{"formula": "AlB₂N₃", "sg": "Cmcm, no. 63", "case": "under an applied pressure of 8 GPa", "xc": "HSE06@PBE", "theoretical electronic band gap [eV]": 3.77}
{"formula": "Ge₂Si", "sg": "C2/m, no. 12", "case": "biaxially strained by -0.5% in the (010) plane", "xc": "GFN1-xTB (tight binding)", "remark": "doubtful: the gap is so narrow that the bands may be crossed or inverted", "theoretical electronic band gap [eV]": 0.04}
{"formula": "Co4PtGe", "sg": "P-6m2", "xc": "LAK", "theoretical electronic band gap [eV]": 0.00}
{"formula": "LaSiGeTaO₈", "sg": "I-4m2, no. 119", "xc": "HSE06@PBE", "theoretical electronic band gap [eV]": 5.01}
{"formula": "ordered AlTe₀.₅Se₀.₅", "sg": "R3m, no. 160", "xc": "PBEsol0", "theoretical electronic band gap [eV]": 2.10}
{"formula": "LaPt2Zn", "sg": "P63/mmc", "xc": "PBE", "theoretical electronic band gap [eV]": 0.00}
{"formula": "MnAuNiIn", "sg": "F-43m, no. 216", "case": "shear strain of +3.38% between the [110] and [001] directions", "xc": "vdW-DF", "theoretical electronic band gap [eV]": 0.00}
{"formula": "In₅N₂P₃", "sg": "Cm, no. 8", "case": "biaxially strained by -1% in the (11-20) plane", "xc": "r2SCAN", "theoretical electronic band gap [eV]": 0.00}
{"formula": "TaW2S3Se3", "case": "sheet", "xc": "RPBE", "theoretical electronic band gap [eV]": 0.00}
{"formula": "LuHf₂NbO₈", "sg": "Cmm2, no. 35", "xc": "PBE", "theoretical electronic band gap [eV]": 2.73}
{"formula": "MgSnO₂", "sg": "P4mm, no. 99", "case": "in the unit cell of CdSnO₂", "xc": "rev-vdW-DF2", "theoretical electronic band gap [eV]": 1.33}
{"formula": "K₂PdAs₂", "sg": "Cmcm, no. 63", "xc": "HSE06@PBE", "theoretical electronic band gap [eV]": 1.55}
{"formula": "Zn2Ga2O5", "sg": "P63/mmc", "case": "on the lattice of Zn2In2O5", "xc": "HSE06@PBE", "theoretical electronic band gap [eV]": 2.18}
{"formula": "orthorhombic tridymite (silica)", "sg": "C222₁, no. 20", "xc": "PBE+D3", "theoretical electronic band gap [eV]": 5.72, "experimental value": "SiO2 (phase not stated): band gap 9.0 eV (300 K)"}
{"formula": "ordered AlP₀.₅As₀.₅", "sg": "R3m, no. 160", "case": "biaxially strained by +2.25% in the (11-20) plane", "xc": "HSE06@PBE", "theoretical electronic band gap [eV]": 1.88}
{"formula": "α-beryllium chloride", "case": "+4.5% strain along [001], no Poisson relaxation", "xc": "PBE0@PBE", "theoretical electronic band gap [eV]": 8.55}
{"formula": "tin antimonide (SnSb)", "sg": "P4/mmm, no. 123", "xc": "PBE", "theoretical electronic band gap [eV]": 0.00, "experimental value": "SnSb (phase not stated): band gap 0 eV (a metal, no gap)"}
{"formula": "AlBNP", "sg": "P-6m2, no. 187", "xc": "r²SCAN0", "remark": "doubtful: the k-mesh, or the interpolation on it, may be too coarse", "theoretical electronic band gap [eV]": 2.06}
{"formula": "sodium thioarsenate (Na₃AsS₄)", "sg": "P-42₁c, no. 114", "case": "under biaxial strain of +2.4% in the (100) plane, other dimensions fixed", "xc": "HSE06@PBE", "theoretical electronic band gap [eV]": 2.61}
{"formula": "orthorhombic perovskite rubidium niobate", "case": "-2.4% uniaxial strain parallel to [001]", "xc": "GW (G0W0 from PBE)", "theoretical electronic band gap [eV]": 3.24}
{"formula": "Co3Ni2Si10", "sg": "C2/m", "case": "-3% uniaxial strain along [100]", "xc": "r²SCAN+rVV10", "theoretical electronic band gap [eV]": 0.00}
{"formula": "cubic zirconia", "sg": "Fm-3m, no. 225", "xc": "r2SCAN", "theoretical electronic band gap [eV]": 3.87, "experimental value": "band gap 5.8 eV (cubic fluorite, indirect)"}
{"formula": "In3Ga2AlP6", "sg": "P3m1", "case": "+1.2% biaxial strain in the (0001) plane", "xc": "rev-vdW-DF2", "theoretical electronic band gap [eV]": 0.60}
{"formula": "beta-molybdenum disilicide", "sg": "P6₂22, no. 180", "xc": "HSEsol", "theoretical electronic band gap [eV]": 0.54}
{"formula": "AlPS₂Te₂", "sg": "C2, no. 5", "case": "under biaxial strain of +3% in the (001) plane, other dimensions fixed", "xc": "PBE+D3(BJ)", "theoretical electronic band gap [eV]": 0.63}
{"formula": "LuScO₂Br₂", "sg": "P4mm, no. 99", "xc": "PBE+D3(BJ)", "theoretical electronic band gap [eV]": 3.49}
{"formula": "ordered InAl₀.₅Ga₀.₅O₃", "sg": "Cm, no. 8", "case": "biaxially strained by -3% in the (100) plane", "xc": "HSE06@PBE", "theoretical electronic band gap [eV]": 3.97}
{"formula": "trigonal barium disilicide", "sg": "P-3m1, no. 164", "case": "under an applied pressure of 4 GPa", "xc": "revPBE", "theoretical electronic band gap [eV]": 0.00, "experimental value": "BaSi2 (phase not stated) at ambient pressure: band gap 1.3 eV (approximate value)"}
{"formula": "RuNi₃Ge₂Si₂", "sg": "Pm, no. 6", "xc": "WC", "theoretical electronic band gap [eV]": 0.00}
{"formula": "ordered Ba₀.₅Ca₀.₅TiO₃", "sg": "P4/mmm, no. 123", "xc": "WC", "theoretical electronic band gap [eV]": 1.78}
{"formula": "SnSi3O8", "sg": "P2/m", "case": "+0.75% uniaxial strain along [001]", "xc": "HSE06@PBE", "theoretical electronic band gap [eV]": 4.95}
{"formula": "ordered BaCd₀.₅Hg₀.₅Se₂", "sg": "Pmn2₁, no. 31", "case": "in the unit cell of Ba₂CdHgS₄", "xc": "PBEsol", "theoretical electronic band gap [eV]": 0.96}